Simulation summary

r²SCAN+rVV10 predicts that cubic CuCd24Be7Se32 (P-43m) (remark: the magnetic order is undecided) has a highest magnetic moment on any atom of 0.29 μB and a volume magnetization μ0M of 0.01 T.

r²SCAN gives the (11-22) surface of hexagonal Ti5CuSb3 (P6_3/mcm) a surface energy γ of 1.45 J/m2.

r²SCAN gives orthorhombic Ca4Zr3V8TcO32 (Fmm2) a bulk modulus B of 135 GPa.

r²SCAN+rVV10 gives tetragonal Li2MgGeTe4 (I-4) a total magnetic moment per atom of 0.00 μ_B/atom.

r²SCAN+U predicts that the (011) surface of Ba8SrCa7Mo8F56 (P1) (remark: perhaps lowered by a distortion) has a surface energy γ of 0.52 J/m2.

r²SCAN predicts that the (111) surface of cubic LiRh2Sb (Fm-3m) has a work function Φ of 3.19 eV.

r²SCAN predicts that monoclinic Nb2VC3 (C2/m) has a highest magnetic moment on any atom of 0.58 μB, a volume magnetization μ0M of 0.00 T, a magnitude of the spin polarization at the Fermi level of 0.00 % and an energetic preference for ferromagnetism over the lowest-lying alternative ordering of -9 meV per magnetic atom.

r²SCAN predicts that the (110) surface of cubic Fe2HfAl (Fm-3m) has a work function Φ of 4.41 eV.